DFT-r2SCAN predicts that tetragonal Na₂Hf₂Bi₂O (I4/mmm, no. 139) has a calculated E_gap of 0.00 eV.